Calculated properties

We ran r2SCAN+rVV10 with HSE06 band edges on the cobalt monosilicide (100)/Sr2ZnN2 (001) interface (remark: this method failed a lab check: a barrier's change between two metals on one substrate) and found that its electron barrier is 0.949 eV and its hole barrier is 0.671 eV. We ran r2SCAN+rVV10 with HSE06 band edges on R-3m Bi4Se3(0001) on R-3 Y6WO12(10-11) (remark: this method failed a lab check: a barrier's change between two metals on one substrate) and found that its electron barrier is 1.02 eV and its hole barrier is 3.39 eV. When the germanium (110)–barium interface is calculated with r2SCAN with HSE06 band edges, the electron barrier is 0.597 eV and the hole barrier is 0.0554 eV. We ran r2SCAN+rVV10 with HSE06 band edges on the rhenium (10-10)/bismuth phosphate (0001) interface (remark: this method failed a lab check: a barrier's change between two metals on one substrate) and found that its electron barrier is 1.95 eV and its hole barrier is 3.14 eV.